Within HSE06, a (001)-oriented surface of YZr2Ga (space group Cmcm) (slab thickness = 8.3 Å) is found to have a theoretical bandgap of 0.00 eV.
Within r2SCAN+rVV10, the (10-11) surface of Ta7Cr6 (space group R-3m) (8.4 Å film) is found to have a theoretical bandgap of 0.00 eV.